DFT results

crystal; symmetry; theory; film extinction coefficient at 248 nm; thin-film refractive index (n) at λ = 248 nm
Cs4MgZn5Te8; C2; r²SCAN with the gap of HSE06, with independent particles; 1.64; 2.75
Bi5Al2O12; C2/m, No. 12; r²SCAN, with independent particles; 0.74; 2.60
Re5Al3; P4/mmm, No. 123; r²SCAN, with independent particles; 2.78; 2.38
LaBiO2Te; Cmcm; r²SCAN+rVV10 with the gap of HSE06, with independent particles; 2.13; 2.39
Re3Ru2OsB9; P63mc, No. 186; r²SCAN, with independent particles; 2.39; 2.97
zinc indium selenide; I-4, No. 82; r²SCAN+rVV10 with the gap of HSE06, with independent particles; 1.20; 2.99
Co3RuB5; Cm, No. 8; r²SCAN, with independent particles; 2.21; 2.39
LiBa3GaP2H2S; Pmm2, No. 25; r²SCAN with the gap of HSE06, with independent particles; 1.64; 2.55
BeIn2Te4; I-4, No. 82; r²SCAN with the gap of HSE06, with independent particles; 1.93; 2.75
Co17Al15; P4/mmm, No. 123; r²SCAN, with independent particles; 1.62; 2.80
MgTi2N3; P-3m1; r²SCAN, with independent particles; 1.60; 2.90
B2 cobalt aluminide; Pm-3m, No. 221; r²SCAN, with independent particles; 1.44; 3.18
In2Ti5O12; C2/m, No. 12; r²SCAN with the gap of HSE06, with independent particles; 1.08; 2.98
platinum disulfide; R-3m, No. 166; r²SCAN+D4 with the gap of HSE06, with independent particles; 2.04; 1.92
Li8InGa7Te16; P-4; r²SCAN+rVV10 with the gap of HSE06, with independent particles; 1.59; 2.79
PbLaBi3Nb2O11Te; P21; r²SCAN with the gap of HSE06, with independent particles; 1.61; 2.80
LiTaN2; I-42d, No. 122; r²SCAN with the gap of HSE06, with independent particles; 0.86; 3.12
Ti2V2O9; C2/c; r²SCAN+U with the gap of HSE06, with independent particles; 1.73; 2.83
Y5Mo2O12; C2, No. 5; r²SCAN+U with the gap of HSE06, with independent particles; 0.49; 2.12
TiSn6O8; P21/c; r²SCAN with the gap of HSE06, with independent particles; 1.72; 2.16
AlH3; R-3c; r²SCAN with the gap of HSE06, with independent particles; 0.01; 2.47
W5Pd4Se; P4/mmm, No. 123; r²SCAN, with independent particles; 2.61; 2.25
Cu2Pt3O8; C2/m, No. 12; r²SCAN+U with the gap of HSE06, with independent particles; 0.91; 2.86
HfZrAu4; P4/mmm; r²SCAN, with independent particles; 2.24; 2.79